| compound | space group | system | functional | result |
|---|---|---|---|---|
| ordered AlP0.8Sb0.2(100) surface | I-4 | 8.8 Å film | BLYP+D3 | E_vac − E_VBM 4.34 eV |
| TiNb5Al2C4 | P3m1 | - | r2SCAN meta-GGA | unit-cell parameter a 3.122 Å; c-axis length 19.00 Å |
| MgY2O4 | Imma | - | HSE06 hybrid DFT | calculated maximum gap around the Fermi energy 5.158 eV; calculated energy separation between the highest filled and lowest empty states 5.158 eV |
| NaLiH2Se2 | Pnn2 | - | GGA-PBEsol | electron effective mass m* 0.37 m_e |